First-principles data

Compound, Space group, Theory, Density of states within about 0.4 eV of the Fermi level [states/eV per atom]
Sn2Ge5Si, R3m, r2SCAN+rVV10, 0.061